* Sn2TiBa3O9 (P-3m1): PET-MAD-S 1.6 (machine-learned potential) lowest Γ-point phonon frequency excluding acoustic modes (imaginary reported as negative) 100.8 cm^-1, κl,avg (300 K) 7.044 W m-1 K-1, κL (⊥ c, 300 K) 6.818 W m-1 K-1, c-axis component of the lattice thermal conductivity tensor at 300 K 7.494 W m-1 K-1, direction-averaged lattice contribution to the thermal conductivity at 300 K with every element isotopically pure 7.100 W m-1 K-1